Calculated properties

| formula | symmetry | system | functional | result |
|---|---|---|---|---|
| Ni2Pt3Co2Mn | P4mm, #99 | - | WC | density of states N(E) averaged over approximately E_F ± 0.2 eV 1.389 states/eV per atom; spin polarization around the Fermi energy -18.32 %; largest local magnetic moment (spin contribution) 2.607 μB |
| NiCo4Fe5 | P4/mmm, #123 | - | WC | theoretical E_g 0.00 eV |
| InGa2P3 | Cm | - | GFN1-xTB (tight binding) | mean atomic volume 23.5 Å³ per atom |
| anti-Ruddlesden-Popper Ca4Sb2O | I4/mmm | +0.8% biaxial strain in the (001) plane | PBE+D3(BJ) | theoretical E_g 0.82 eV |
| SnZnLi3 | R3m, #160 | uniaxial strain ∥ [0001]: +2.4% | PET-MAD-S 1.6 (machine-learned potential) | mean atomic volume 17.1 Å³ per atom |
| Ni6Pt3Fe2Mn | Pmm2, #25 | (100) biaxial strain, ε = +1.2% | AM05 | net magnetization 1.18 μB/atom |
| O3-sodium cobalt oxide | R-3m, #166 | under 10 GPa | GGA-PBE | theoretical E_g 0.99 eV |
| Ni5PdFeMn | Amm2, #38 | (001) biaxial strain, ε = +1.5% | GGA-PBE | net magnetization 1.22 μB/atom |